First-principles data

NdAlGe2O7 in P21/c
functional: r2SCAN shifted to the HSE06 gap
zero-frequency electronic refractive index: 1.80
high-frequency dielectric constant ε∞: 3.24
refractive index n (λ = 589 nm): 1.82
Δn(λ → ∞): 0.051
birefringence (λ = 589 nm): 0.053
constringence: 54

Ga3Al in Cmmm
functional: DFT-r2SCAN
plasma energy ħω_p: 11.81 eV
rms electron group velocity at EF: 15.7 ×10⁵ m/s
ρλ: 5.83 ×10⁻¹⁶ Ω m²
minimum unscreened plasma frequency: 11.49 eV
max. plasma freq.: 12.31 eV
ρ × λ (best axis): 5.41 ×10⁻¹⁶ Ω m²

NaTlWF6 in P-31c
functional: r2SCAN+U
opposite-spin valence band edge below the VBM: 2.26 eV
absolute difference between majority- and minority-spin CBM energies: 0.92 eV

Y6InP2S3 in C2/m
functional: DFT-r2SCAN
main component Vzz of the EFG tensor at In: 15.0 ×10²¹ V/m²
(Vxx − Vyy)/Vzz at the In site: 0.38
magnitude of e²qQ/h at the In site: 280 MHz
highest zero-field quadrupole resonance frequency of the In nuclei: 46.2 MHz
main component Vzz of the EFG tensor at P: 0.89 ×10²¹ V/m²
(Vxx − Vyy)/Vzz at the P site: 0.32

SrMgSnBr6 in P42nm, 119Sn Mössbauer spectrum
functional: r2SCAN+rVV10
Sn IS vs. CaSnO3 or SnO2: 4.26 mm/s
tin quadrupole splitting Δ: 0.14 mm/s
main component Vzz of the EFG tensor at Sn: -1.70 ×10²¹ V/m²
(Vxx − Vyy)/Vzz at the Sn site: 0.37

CaRhGa4 in Pmma
functional: DFT-r2SCAN
mean Bader effective charge QB of Ca: 1.36 e
mean Bader effective charge QB of Rh: -1.15 e
mean Bader effective charge QB of Ga: -0.05 e

Na2InCl5 in Cmcm
functional: r2SCAN+rVV10 shifted to the HSE06 gap
zero-frequency electronic refractive index: 1.66
high-frequency dielectric constant ε∞: 2.74
refractive index n (λ = 589 nm): 1.69
Δn(λ → ∞): 0.038
birefringence (λ = 589 nm): 0.043
constringence: 32

LiCa2IO6 in P21/c
functional: DFT-r2SCAN
∂Eg/∂p: 55.9 meV/GPa
calculated hydrostatic deformation potential of the gap (dE_g/dlnV): -5.12 eV
calculated direct band gap deformation potential ∂Eg,dir/∂ln V: -5.18 eV
bulk modulus: 91.5 GPa

Y2Au2Pb in P42/mnm
functional: DFT-r2SCAN
Pb 6p orbital occupancy per atom: 2.9
DOS-weighted average of E − EF over occupied Pb 6p states: -2.58 eV

Sr2Ag3AuZn4 in P-4m2
functional: DFT-r2SCAN
reflectivity at 450 nm: 74 %
reflectivity at 550 nm: 74 %
reflectivity at 633 nm: 76 %
reflectivity at 650 nm: 75 %

Mn2RuTe6 in P-31m
functional: r2SCAN+rVV10
Bader volume averaged over Mn sites: 12.5 Å3
Bader volume averaged over Ru sites: 17.4 Å3
Bader volume averaged over Te sites: 31.2 Å3

La3NiCu3 in Imm2
functional: DFT-r2SCAN
Bader volume averaged over La sites: 25.2 Å3
Bader volume averaged over Ni sites: 18.6 Å3
Bader volume averaged over Cu sites: 22.1 Å3

Li8ThO6 in R-3
functional: DFT-r2SCAN
VB1–VB2 splitting: 0.13 eV

BaLaAuS3 in Cmcm
functional: r2SCAN+rVV10
mean Bader effective charge QB of Ba: 1.50 e
mean Bader effective charge QB of La: 1.88 e
mean Bader effective charge QB of Au: -0.09 e
mean Bader effective charge QB of S: -1.10 e

TiZn2Ga in P4/mmm
functional: DFT-r2SCAN
Ti 3d partial density of states at the Fermi level per eV per Ti atom: 1.02
Zn 3d partial density of states at the Fermi level per eV per Zn atom: 0.011
Ga 4s partial density of states at the Fermi level per eV per Ga atom: 0.004
Ga 4p partial density of states at the Fermi level per eV per Ga atom: 0.13

C3H4N4O in P21/c
functional: r2SCAN+rVV10
E_above_hull: 134 meV/atom
cohesive energy per atom: 4.80 eV atom⁻¹
D_calc: 1.79 g/cm3

Zr2ON2 in P1
functional: DFT-HSE06
calculated Eg^dir: 2.93 eV
calculated energy gap including spin-orbit interaction: 2.81 eV

C4H8AgBF4S2 in P-1
functional: r2SCAN+rVV10
volume: 10.7 A^3/atom

Zr2Ni6Si in C2/m
functional: DFT-r2SCAN
remark: metallic, and in good metals electrons carry most of the heat
ratio of bulk to shear moduli (K/G): 2.37
longitudinal sound velocity vL: 6.17 km s⁻¹
transverse speed of sound: 3.21 km s⁻¹
average sound velocity: 3.59 km s⁻¹
Debye temperature TD: 457 K
minimum phonon thermal conductivity: 1.3 W/m-K

HfPdAu in Cmmm
functional: DFT-r2SCAN
plasma energy ħω_p: 4.05 eV
rms electron group velocity at EF: 6.79 ×10⁵ m/s
ρλ: 21.2 ×10⁻¹⁶ Ω m²
minimum unscreened plasma frequency: 3.56 eV
max. plasma freq.: 4.51 eV
ρ × λ (best axis): 17.7 ×10⁻¹⁶ Ω m²

Ba7Bi2SbO2 in I4/mmm
functional: r2SCAN+rVV10
mean Bader effective charge QB of Ba: 1.24 e
mean Bader effective charge QB of Bi: -1.87 e
mean Bader effective charge QB of Sb: -1.98 e
mean Bader effective charge QB of O: -1.49 e

TlSnPS4 in Pna21
functional: r2SCAN+rVV10
P 3p orbital occupancy per atom: 2.8
S 3p orbital occupancy per atom: 4.5
barycentre of the filled part of the S 3p band referenced to the valence band edge Ev: -2.86 eV

Na2CeMnCl8 in P2/m
functional: r2SCAN+U+rVV10 shifted to the HSE06 gap
calculated absorption onset relative to the band gap: 0.15 eV
direct-transition absorption onset at α = 10 × 10⁴ cm⁻¹: 1.72 eV
optical absorption coefficient for vertical transitions at a wavelength of 589 nm: 0.78 per μm
photovoltaic efficiency limit of a 0.5 μm film from direct optical transitions: 22.2 %

Y2V3Ge4 in P21/c
functional: DFT-r2SCAN
ΔHf: -0.67 eV atom⁻¹

Hf6Ge2B in P-62m
functional: DFT-r2SCAN
calculated energy gap including spin-orbit interaction: 0.00 eV

La3GaN in Pm-3m
functional: r2SCAN+rVV10
real part of the dielectric function at 633 nm: -5.9
Im(ε) at 633 nm: 18

La2IrPtZn in P4/nmm
functional: DFT-r2SCAN
K0: 76 GPa

Fe4CoSi in P4/mmm
functional: DFT-r2SCAN
ε2^inter(0.5 eV): 55
ε2^inter(0.75 eV): 44
ε2^inter(1 eV): 39
ε2^inter(1.25 eV): 38
ε2^inter(1.5 eV): 34
ε2^inter(2 eV): 29

Fe3Pd12Ag in P4/mmm
functional: DFT-r2SCAN
resistivity–mean free path product along the worst axis: 14.0 ×10⁻¹⁶ Ω m²
transport spin polarisation: 56 %

CuFe2(AsO4)2(OH)2 in P-1
functional: r2SCAN+U
main component Vzz of the EFG tensor at Cu: -16.0 ×10²¹ V/m²
(Vxx − Vyy)/Vzz at the Cu site: 0.10
magnitude of e²qQ/h at the Cu site: 85.2 MHz
highest zero-field quadrupole resonance frequency of the Cu nuclei: 42.7 MHz
main component Vzz of the EFG tensor at Fe: -1.41 ×10²¹ V/m²
(Vxx − Vyy)/Vzz at the Fe site: 0.98

MnRhIr3 in Cm
functional: DFT-r2SCAN
second-order elastic constant C46: 4.5 GPa

NiPdB in P21/m
functional: DFT-r2SCAN
ΔHf: -0.20 eV atom⁻¹